First-principles data

1. the gas-phase reaction CF2C(OH)CHC(CF3)OH → CF2C(O)CHC(CF3)OH + H: ωB97M(2)//PBE0-D3(BJ) (remark: not checked against measurements) molar enthalpy of reaction at 298 K 299.4 kJ mol⁻¹
2. bare Co(0001), reaction Co(C5H5)(CO)* → Co(C5H5)* + CO* (further dissociation; following CoCp(CO)2 → Co(C5H5)(CO)* + CO*; the grafted Co is bonded to four Co of the surface), 0.84 nm² cell: transition-state theory on RPBE//r2SCAN+rVV10 (remark: not checked against measurements) log k (base 10, s⁻¹), 100 °C 10.7, log k (base 10, s⁻¹), 200 °C 11.4, log k (base 10, s⁻¹), 300 °C 11.8, log k (base 10, s⁻¹), 400 °C 12.1
3. HfI4 adsorbed on Hf/N-terminated HfN(100): r2SCAN+rVV10//rev-vdW-DF2 (remark: the same calculation in rev-vdW-DF2 missed its lab check on binding energies) Gibbs free energy change on adsorption (harmonic) at 200 °C and 10 Pa -4.02 eV, Gibbs free energy change on adsorption (harmonic) at 300 °C and 10 Pa -3.72 eV, Gibbs free energy change on adsorption (harmonic) at 400 °C and 10 Pa -3.43 eV
4. protonolysis reaction Ga(C2H5)2(OH)(g) + H2O(g) → Ga(C2H5)(OH)2(g) + C2H6(g): r2SCAN-D4//ωB97X-D3(BJ) enthalpy change from reactants to products at 298 K -87.1 kJ mol⁻¹